Relaxed structures from a DFT study of Ag at the coincidence interface of Ru(0001) with bcc Ta(110)

They can include metastable forms and reference structures, such as a clean host or a free molecule. Learned potentials proposed many of the starting structures, and made any amorphous part.

A periodic cell (AgRu83Ta40), relaxed in r2SCAN with the first 22 atoms held:
124
Lattice="-4.0563 7.0257 0 -6.7605 -7.0257 0 -0.5443 -0.341 24.4468" pbc="T T T"
Ta -5.84 -5.061 20.402
Ta -8.843 -3.606 20.443
Ta -6.482 -2.196 20.449
Ta -9.472 -0.865 20.43
Ta -4.063 -0.865 20.43
Ta -7.08 0.648 20.432
Ta -1.671 0.648 20.432
Ta -4.488 1.965 20.402
Ta -7.491 3.42 20.443
Ta -5.131 4.83 20.449
Ru -6.695 -4.581 22.696
Ru -5.197 -2.349 22.712
Ru -7.977 -2.241 22.729
Ru -2.569 -2.241 22.729
Ru -9.255 0.135 22.736
Ru -3.846 0.135 22.736
Ru -7.994 2.344 22.735
Ru -2.585 2.344 22.735
Ru -5.344 2.445 22.696
Ru -3.846 4.677 22.712
Ru -6.494 -0.021 22.759
Ru -1.085 -0.021 22.759
Ru -6.047 -5.844 0.428
Ru -7.431 -3.506 0.422
Ru -4.717 -3.526 0.416
Ru -8.765 -1.158 0.418
Ru -6.047 -1.192 0.422
Ru -3.357 -1.157 0.416
Ru -7.378 1.158 0.44
Ru -4.695 1.181 0.433
Ru -1.971 1.158 0.439
Ru -6.079 3.522 0.416
Ru -3.367 3.498 0.408
Ru -4.694 5.834 0.421
Ru -6.065 -4.289 2.532
Ru -7.413 -1.956 2.524
Ru -4.7 -1.963 2.531
Ru -2.005 -1.955 2.521
Ru -8.758 0.387 2.527
Ru -6.049 0.378 2.535
Ru -3.349 0.387 2.529
Ru -0.64 0.378 2.531
Ru -7.414 2.726 2.535
Ru -4.714 2.739 2.531
Ru -2.006 2.726 2.534
Ru -3.347 5.064 2.521
Ru -6.064 -5.86 4.666
Ru -7.42 -3.523 4.679
Ru -4.711 -3.519 4.682
Ru -8.768 -1.178 4.674
Ru -6.065 -1.184 4.666
Ru -3.356 -1.185 4.666
Ru -7.423 1.163 4.663
Ru -4.713 1.166 4.677
Ru -2.002 1.162 4.663
Ru -6.068 3.512 4.673
Ru -3.357 3.511 4.668
Ru -4.708 5.848 4.678
Ru -6.064 -4.305 6.818
Ru -7.414 -1.969 6.803
Ru -4.708 -1.952 6.819
Ru -2.004 -1.967 6.804
Ru -8.776 0.38 6.817
Ru -6.092 0.38 6.762
Ru -3.353 0.363 6.762
Ru -0.665 0.391 6.811
Ru -7.42 2.722 6.826
Ru -4.715 2.735 6.77
Ru -2.022 2.722 6.829
Ru -3.36 5.067 6.811
Ru -6.091 -5.881 8.926
Ru -7.416 -3.53 8.92
Ru -4.728 -3.505 8.929
Ru -8.755 -1.205 8.908
Ru -6.091 -1.196 8.922
Ru -3.308 -1.23 8.925
Ru -7.479 1.168 8.943
Ru -2.021 1.164 8.925
Ru -6.086 3.524 8.935
Ru -3.37 3.545 8.934
Ru -4.717 5.853 8.927
Ag -4.745 1.139 8.969
Ru -7.319 -2.051 11.049
Ru -6.041 -4.368 11.076
Ru -4.692 -1.885 11.072
Ru -8.851 0.325 11.054
Ru -0.756 0.455 11.075
Ru -7.472 2.768 11.072
Ru -2.05 2.765 11.061
Ru -5.961 4.984 11.085
Ru -3.329 5.133 11.07
Ru -3.421 0.315 11.153
Ru -6.242 0.422 11.207
Ru -4.676 2.653 11.172
Ta -7.379 -4.267 13.345
Ta -4.963 -2.936 13.359
Ta -7.983 -1.414 13.363
Ta -2.593 -1.428 13.393
Ta -10.818 -0.126 13.381
Ta -5.394 -0.107 13.429
Ta -2.972 1.348 13.387
Ta -8.408 1.35 13.367
Ta -6.031 2.756 13.367
Ta -3.607 4.09 13.367
Ta -5.901 -4.98 15.726
Ta -8.855 -3.601 15.724
Ta -6.449 -2.183 15.733
Ta -9.414 -0.78 15.723
Ta -4.546 2.042 15.739
Ta -7.511 3.426 15.732
Ta -5.093 4.837 15.745
Ta -4 -0.781 15.75
Ta -6.968 0.617 15.76
Ta -1.543 0.608 15.752
Ta -7.377 -4.313 18.051
Ta -4.972 -2.895 18.072
Ta -7.931 -1.511 18.069
Ta -2.521 -1.514 18.078
Ta -10.922 -0.086 18.068
Ta -5.516 -0.084 18.076
Ta -8.474 1.317 18.074
Ta -3.063 1.316 18.077
Ta -6.026 2.713 18.056
Ta -3.616 4.134 18.071

A slab (AgRu84Ta40), relaxed in r2SCAN with the first 22 atoms held:
125
Lattice="-4.0563 7.0257 0 -6.7605 -7.0257 0 0 0 34.99" pbc="T T F"
Ta -5.84 -5.061 13.443
Ta -4.488 1.965 13.443
Ta -6.482 -2.196 13.49
Ta -9.472 -0.865 13.47
Ta -4.063 -0.865 13.47
Ta -7.08 0.648 13.472
Ta -1.671 0.648 13.472
Ta -7.491 3.42 13.483
Ta -2.083 3.42 13.483
Ta -5.131 4.83 13.49
Ru -6.695 -4.581 15.737
Ru -5.344 2.445 15.737
Ru -5.197 -2.349 15.753
Ru -7.977 -2.241 15.77
Ru -2.569 -2.241 15.77
Ru -6.494 -0.021 15.8
Ru -1.085 -0.021 15.8
Ru -9.255 0.135 15.776
Ru -3.846 0.135 15.776
Ru -7.994 2.344 15.776
Ru -2.585 2.344 15.776
Ru -3.846 4.677 15.753
Ag -5.923 -5.027 4.347
Ta -7.484 -4.277 6.497
Ta -4.982 -2.951 6.46
Ta -7.95 -1.506 6.485
Ta -2.541 -1.506 6.494
Ta -5.498 -0.118 6.496
Ta -0.094 -0.068 6.461
Ta -8.418 1.261 6.501
Ta -3.089 1.311 6.493
Ta -6.053 2.699 6.49
Ta -3.635 4.126 6.496
Ta -5.918 -5.018 8.75
Ta -3.484 -3.622 8.752
Ta -6.459 -2.217 8.762
Ta -9.443 -0.801 8.762
Ta -4.022 -0.81 8.759
Ta -6.979 0.582 8.797
Ta -1.594 0.605 8.758
Ta -4.566 2.007 8.774
Ta -2.155 3.427 8.791
Ta -5.119 4.818 8.76
Ta -7.389 -4.326 11.091
Ta -4.983 -2.909 11.103
Ta -7.942 -1.518 11.11
Ta -2.534 -1.519 11.107
Ta -5.522 -0.105 11.11
Ta -0.119 -0.091 11.105
Ta -8.491 1.305 11.112
Ta -3.077 1.307 11.112
Ta -6.043 2.697 11.092
Ta -3.636 4.13 11.108
Ru -6.587 -6.181 17.916
Ru -5.258 -3.865 17.905
Ru -7.97 -3.841 17.913
Ru -9.304 -1.496 17.911
Ru -6.586 -1.53 17.916
Ru -3.895 -1.495 17.911
Ru -7.917 0.821 17.934
Ru -5.235 0.844 17.916
Ru -2.509 0.821 17.934
Ru -6.618 3.184 17.913
Ru -3.906 3.16 17.905
Ru -5.234 5.496 17.916
Ru -6.602 -4.624 20.022
Ru -7.95 -2.289 20.018
Ru -5.238 -2.295 20.017
Ru -2.541 -2.289 20.018
Ru -6.586 0.045 20.027
Ru -1.177 0.045 20.027
Ru -9.295 0.054 20.023
Ru -3.886 0.054 20.023
Ru -7.95 2.393 20.02
Ru -5.25 2.402 20.022
Ru -2.542 2.393 20.02
Ru -3.886 4.731 20.017
Ru -6.593 -6.192 22.157
Ru -7.948 -3.852 22.163
Ru -5.244 -3.851 22.163
Ru -9.3 -1.508 22.16
Ru -6.593 -1.511 22.157
Ru -3.891 -1.508 22.16
Ru -7.946 0.832 22.159
Ru -5.241 0.834 22.157
Ru -2.537 0.832 22.159
Ru -6.595 3.174 22.163
Ru -3.891 3.175 22.163
Ru -5.241 5.515 22.157
Ru -6.595 -4.631 24.307
Ru -7.946 -2.289 24.305
Ru -5.242 -2.288 24.305
Ru -2.538 -2.289 24.306
Ru -9.298 0.052 24.306
Ru -6.595 0.053 24.306
Ru -3.889 0.053 24.306
Ru -1.186 0.053 24.306
Ru -7.947 2.395 24.306
Ru -5.243 2.395 24.307
Ru -2.538 2.395 24.306
Ru -3.89 4.737 24.305
Ru -6.595 -6.192 26.439
Ru -7.948 -3.85 26.441
Ru -5.243 -3.851 26.439
Ru -9.299 -1.508 26.442
Ru -6.595 -1.509 26.441
Ru -3.891 -1.508 26.442
Ru -7.947 0.834 26.442
Ru -5.243 0.834 26.439
Ru -2.539 0.833 26.442
Ru -6.595 3.175 26.441
Ru -3.891 3.175 26.44
Ru -5.243 5.517 26.441
Ru -6.595 -4.63 28.484
Ru -7.947 -2.289 28.485
Ru -5.244 -2.288 28.485
Ru -2.539 -2.289 28.485
Ru -9.301 0.052 28.485
Ru -6.596 0.052 28.485
Ru -3.893 0.052 28.485
Ru -1.188 0.052 28.485
Ru -7.948 2.394 28.485
Ru -5.243 2.395 28.484
Ru -2.539 2.394 28.485
Ru -3.892 4.737 28.485

A slab (AgRu83Ta40), relaxed in r2SCAN with the first 22 atoms held:
124
Lattice="-4.0563 7.0257 0 -6.7605 -7.0257 0 0 0 34.99" pbc="T T F"
Ta -5.84 -5.061 13.443
Ta -4.488 1.965 13.443
Ta -6.482 -2.196 13.49
Ta -9.472 -0.865 13.47
Ta -4.063 -0.865 13.47
Ta -7.08 0.648 13.472
Ta -1.671 0.648 13.472
Ta -7.491 3.42 13.483
Ta -2.083 3.42 13.483
Ta -5.131 4.83 13.49
Ru -6.695 -4.581 15.737
Ru -5.344 2.445 15.737
Ru -5.197 -2.349 15.753
Ru -7.977 -2.241 15.77
Ru -2.569 -2.241 15.77
Ru -6.494 -0.021 15.8
Ru -1.085 -0.021 15.8
Ru -9.255 0.135 15.776
Ru -3.846 0.135 15.776
Ru -7.994 2.344 15.776
Ru -2.585 2.344 15.776
Ru -3.846 4.677 15.753
Ta -7.412 -4.318 6.499
Ta -4.973 -2.914 6.499
Ta -7.948 -1.505 6.504
Ta -2.54 -1.505 6.504
Ta -5.511 -0.103 6.498
Ta -0.103 -0.103 6.499
Ta -8.49 1.304 6.502
Ta -3.081 1.304 6.502
Ta -6.059 2.707 6.499
Ta -3.621 4.112 6.499
Ta -5.919 -5.017 8.765
Ta -3.484 -3.614 8.759
Ta -6.462 -2.211 8.764
Ta -9.44 -0.805 8.764
Ta -4.032 -0.806 8.764
Ta -7.001 0.598 8.765
Ta -1.593 0.598 8.765
Ta -4.566 2.008 8.765
Ta -2.132 3.412 8.759
Ta -5.11 4.815 8.764
Ta -7.392 -4.325 11.09
Ta -4.983 -2.901 11.107
Ta -7.942 -1.517 11.108
Ta -2.534 -1.518 11.108
Ta -5.527 -0.097 11.108
Ta -0.119 -0.097 11.108
Ta -8.489 1.305 11.111
Ta -3.08 1.305 11.11
Ta -6.04 2.701 11.09
Ta -3.631 4.124 11.107
Ru -6.586 -6.183 17.917
Ru -5.257 -3.866 17.905
Ru -7.971 -3.843 17.907
Ru -9.304 -1.496 17.912
Ru -6.586 -1.53 17.917
Ru -3.895 -1.497 17.912
Ru -7.917 0.82 17.934
Ru -5.235 0.843 17.916
Ru -2.507 0.821 17.928
Ru -6.617 3.184 17.915
Ru -3.904 3.159 17.899
Ru -5.234 5.495 17.916
Ru -6.603 -4.626 20.019
Ru -7.951 -2.291 20.014
Ru -5.238 -2.296 20.015
Ru -2.541 -2.289 20.016
Ru -6.585 0.044 20.028
Ru -1.175 0.045 20.023
Ru -9.296 0.051 20.027
Ru -3.885 0.054 20.019
Ru -7.95 2.39 20.019
Ru -5.248 2.4 20.018
Ru -2.541 2.391 20.031
Ru -3.884 4.729 20.013
Ru -6.593 -6.194 22.171
Ru -7.948 -3.855 22.162
Ru -5.243 -3.852 22.159
Ru -9.299 -1.511 22.173
Ru -6.594 -1.511 22.154
Ru -3.892 -1.51 22.156
Ru -7.945 0.829 22.157
Ru -5.239 0.832 22.167
Ru -2.535 0.831 22.156
Ru -6.594 3.172 22.159
Ru -3.889 3.174 22.16
Ru -5.239 5.514 22.154
Ru -6.596 -4.629 24.307
Ru -7.943 -2.296 24.305
Ru -5.243 -2.291 24.299
Ru -2.536 -2.292 24.302
Ru -9.299 0.048 24.314
Ru -1.188 0.05 24.302
Ru -6.591 0.051 24.304
Ru -3.885 0.053 24.3
Ru -7.947 2.393 24.296
Ru -5.239 2.396 24.303
Ru -2.537 2.394 24.317
Ru -3.892 4.732 24.303
Ru -6.6 -6.191 26.44
Ru -7.965 -3.864 26.428
Ru -5.232 -3.85 26.434
Ru -9.296 -1.519 26.443
Ru -6.589 -1.507 26.433
Ru -3.89 -1.509 26.424
Ru -7.946 0.829 26.43
Ru -5.239 0.836 26.438
Ru -2.536 0.849 26.416
Ru -6.604 3.168 26.431
Ru -3.871 3.167 26.419
Ru -5.247 5.512 26.435
Ru -6.547 -4.637 28.482
Ru -5.216 -2.261 28.472
Ru -2.555 -2.301 28.468
Ru -7.913 -2.242 28.486
Ru -6.609 0.028 28.48
Ru -3.923 0.002 28.48
Ru -1.143 -0.008 28.483
Ru -9.291 0.054 28.488
Ru -7.949 2.391 28.475
Ru -5.284 2.41 28.478
Ru -3.928 4.79 28.484
Ag -2.536 2.39 28.925

A slab (AgRu84Ta40), relaxed in r2SCAN with the first 22 atoms held:
125
Lattice="-4.0563 7.0257 0 -6.7605 -7.0257 0 0 0 34.99" pbc="T T F"
Ta -5.84 -5.061 13.443
Ta -4.488 1.965 13.443
Ta -6.482 -2.196 13.49
Ta -9.472 -0.865 13.47
Ta -4.063 -0.865 13.47
Ta -7.08 0.648 13.472
Ta -1.671 0.648 13.472
Ta -7.491 3.42 13.483
Ta -2.083 3.42 13.483
Ta -5.131 4.83 13.49
Ru -6.695 -4.581 15.737
Ru -5.344 2.445 15.737
Ru -5.197 -2.349 15.753
Ru -7.977 -2.241 15.77
Ru -2.569 -2.241 15.77
Ru -6.494 -0.021 15.8
Ru -1.085 -0.021 15.8
Ru -9.255 0.135 15.776
Ru -3.846 0.135 15.776
Ru -7.994 2.344 15.776
Ru -2.585 2.344 15.776
Ru -3.846 4.677 15.753
Ta -7.412 -4.32 6.498
Ta -4.973 -2.915 6.498
Ta -7.949 -1.506 6.504
Ta -2.54 -1.506 6.503
Ta -5.511 -0.104 6.498
Ta -0.103 -0.104 6.498
Ta -8.49 1.303 6.501
Ta -3.082 1.303 6.501
Ta -6.06 2.706 6.498
Ta -3.621 4.111 6.498
Ta -5.918 -5.018 8.765
Ta -3.484 -3.614 8.759
Ta -6.462 -2.211 8.764
Ta -9.44 -0.806 8.764
Ta -4.031 -0.806 8.764
Ta -7.002 0.597 8.764
Ta -1.593 0.597 8.764
Ta -4.566 2.008 8.765
Ta -2.132 3.412 8.759
Ta -5.11 4.814 8.764
Ta -7.392 -4.326 11.09
Ta -4.983 -2.902 11.107
Ta -7.943 -1.519 11.108
Ta -2.534 -1.519 11.108
Ta -5.527 -0.098 11.108
Ta -0.119 -0.098 11.108
Ta -8.488 1.304 11.11
Ta -3.08 1.304 11.11
Ta -6.04 2.7 11.09
Ta -3.631 4.124 11.107
Ru -6.587 -6.182 17.916
Ru -5.257 -3.865 17.905
Ru -7.969 -3.842 17.913
Ru -9.303 -1.496 17.91
Ru -6.585 -1.531 17.916
Ru -3.895 -1.496 17.911
Ru -7.917 0.821 17.933
Ru -5.235 0.844 17.916
Ru -2.508 0.821 17.934
Ru -6.617 3.184 17.913
Ru -3.905 3.16 17.905
Ru -5.234 5.495 17.916
Ru -6.602 -4.625 20.021
Ru -7.95 -2.289 20.017
Ru -5.237 -2.296 20.016
Ru -2.541 -2.289 20.018
Ru -6.585 0.045 20.026
Ru -1.177 0.044 20.027
Ru -9.295 0.053 20.022
Ru -3.885 0.052 20.023
Ru -7.949 2.392 20.019
Ru -5.25 2.401 20.021
Ru -2.541 2.392 20.02
Ru -3.885 4.73 20.016
Ru -6.592 -6.193 22.155
Ru -7.947 -3.853 22.16
Ru -5.242 -3.852 22.159
Ru -9.299 -1.508 22.157
Ru -6.592 -1.511 22.154
Ru -3.891 -1.509 22.157
Ru -7.944 0.832 22.159
Ru -5.242 0.833 22.158
Ru -2.537 0.831 22.157
Ru -6.595 3.171 22.163
Ru -3.891 3.174 22.16
Ru -5.241 5.514 22.156
Ru -6.595 -4.633 24.303
Ru -7.947 -2.291 24.301
Ru -5.239 -2.288 24.301
Ru -2.538 -2.289 24.308
Ru -9.297 0.051 24.309
Ru -6.594 0.05 24.31
Ru -3.888 0.051 24.309
Ru -1.185 0.052 24.304
Ru -7.947 2.394 24.309
Ru -5.241 2.395 24.311
Ru -2.537 2.393 24.302
Ru -3.89 4.738 24.302
Ru -6.595 -6.193 26.44
Ru -7.947 -3.853 26.445
Ru -5.25 -3.846 26.432
Ru -9.299 -1.509 26.444
Ru -6.593 -1.521 26.433
Ru -3.888 -1.508 26.442
Ru -7.948 0.832 26.439
Ru -5.241 0.831 26.436
Ru -2.538 0.832 26.443
Ru -6.595 3.176 26.438
Ru -3.88 3.18 26.43
Ru -5.242 5.517 26.442
Ru -6.594 -4.633 28.485
Ru -7.945 -2.29 28.485
Ru -5.242 -2.289 28.483
Ru -2.537 -2.294 28.489
Ru -6.597 0.032 28.483
Ru -9.294 0.055 28.489
Ru -3.895 0.055 28.49
Ru -1.188 0.051 28.484
Ru -7.962 2.401 28.485
Ru -5.224 2.406 28.482
Ru -2.539 2.393 28.485
Ru -3.891 4.737 28.483
Ag -6.587 1.614 30.732

A slab (AgRu84Ta40), relaxed in r2SCAN with the first 22 atoms held:
125
Lattice="-4.0563 7.0257 0 -6.7605 -7.0257 0 0 0 34.99" pbc="T T F"
Ta -5.84 -5.061 13.443
Ta -4.488 1.965 13.443
Ta -6.482 -2.196 13.49
Ta -9.472 -0.865 13.47
Ta -4.063 -0.865 13.47
Ta -7.08 0.648 13.472
Ta -1.671 0.648 13.472
Ta -7.491 3.42 13.483
Ta -2.083 3.42 13.483
Ta -5.131 4.83 13.49
Ru -6.695 -4.581 15.737
Ru -5.344 2.445 15.737
Ru -5.197 -2.349 15.753
Ru -7.977 -2.241 15.77
Ru -2.569 -2.241 15.77
Ru -6.494 -0.021 15.8
Ru -1.085 -0.021 15.8
Ru -9.255 0.135 15.776
Ru -3.846 0.135 15.776
Ru -7.994 2.344 15.776
Ru -2.585 2.344 15.776
Ru -3.846 4.677 15.753
Ta -7.411 -4.319 6.499
Ta -4.973 -2.915 6.499
Ta -7.948 -1.506 6.504
Ta -2.54 -1.506 6.504
Ta -5.511 -0.104 6.498
Ta -0.103 -0.104 6.498
Ta -8.49 1.303 6.502
Ta -3.081 1.303 6.501
Ta -6.059 2.706 6.499
Ta -3.621 4.111 6.499
Ta -5.918 -5.018 8.765
Ta -3.484 -3.614 8.759
Ta -6.462 -2.211 8.764
Ta -9.44 -0.806 8.764
Ta -4.031 -0.806 8.764
Ta -7.001 0.597 8.765
Ta -1.593 0.597 8.765
Ta -4.566 2.008 8.765
Ta -2.132 3.411 8.759
Ta -5.11 4.814 8.764
Ta -7.392 -4.326 11.09
Ta -4.983 -2.902 11.107
Ta -7.942 -1.519 11.108
Ta -2.534 -1.519 11.108
Ta -5.527 -0.098 11.108
Ta -0.119 -0.098 11.108
Ta -8.488 1.304 11.11
Ta -3.08 1.304 11.11
Ta -6.04 2.7 11.09
Ta -3.631 4.123 11.107
Ru -6.586 -6.182 17.916
Ru -5.257 -3.866 17.906
Ru -7.969 -3.842 17.913
Ru -9.303 -1.496 17.91
Ru -6.585 -1.531 17.915
Ru -3.895 -1.496 17.911
Ru -7.917 0.821 17.933
Ru -5.234 0.844 17.916
Ru -2.508 0.821 17.933
Ru -6.617 3.184 17.913
Ru -3.905 3.16 17.905
Ru -5.233 5.495 17.916
Ru -6.601 -4.625 20.021
Ru -7.949 -2.29 20.018
Ru -5.237 -2.296 20.015
Ru -2.54 -2.289 20.018
Ru -6.585 0.044 20.025
Ru -1.176 0.044 20.026
Ru -9.294 0.052 20.022
Ru -3.885 0.052 20.021
Ru -7.949 2.392 20.019
Ru -5.249 2.401 20.021
Ru -2.541 2.392 20.019
Ru -3.885 4.73 20.016
Ru -6.591 -6.193 22.154
Ru -7.946 -3.854 22.16
Ru -5.242 -3.852 22.159
Ru -9.298 -1.509 22.157
Ru -6.591 -1.511 22.155
Ru -3.891 -1.508 22.157
Ru -7.943 0.83 22.157
Ru -5.24 0.832 22.157
Ru -2.537 0.83 22.156
Ru -6.593 3.171 22.16
Ru -3.891 3.173 22.16
Ru -5.24 5.514 22.156
Ru -6.592 -4.631 24.304
Ru -7.945 -2.291 24.304
Ru -5.241 -2.291 24.303
Ru -2.536 -2.29 24.305
Ru -6.594 0.05 24.311
Ru -9.296 0.051 24.304
Ru -3.887 0.05 24.31
Ru -1.184 0.052 24.304
Ru -7.946 2.394 24.303
Ru -5.241 2.394 24.311
Ru -2.537 2.394 24.303
Ru -3.888 4.736 24.303
Ru -6.593 -6.193 26.439
Ru -7.947 -3.854 26.445
Ru -5.24 -3.852 26.449
Ru -9.298 -1.509 26.439
Ru -6.594 -1.519 26.436
Ru -3.887 -1.515 26.435
Ru -7.952 0.834 26.436
Ru -5.242 0.832 26.438
Ru -2.531 0.833 26.435
Ru -6.598 3.178 26.434
Ru -3.884 3.178 26.432
Ru -5.24 5.516 26.437
Ru -6.595 -4.635 28.488
Ru -7.944 -2.289 28.483
Ru -5.242 -2.291 28.489
Ru -2.537 -2.291 28.48
Ru -6.609 0.041 28.481
Ru -3.876 0.043 28.482
Ru -9.298 0.053 28.483
Ru -1.186 0.052 28.481
Ru -7.946 2.393 28.491
Ru -5.239 2.412 28.481
Ru -2.535 2.393 28.488
Ru -3.89 4.735 28.48
Ag -5.247 0.834 30.718
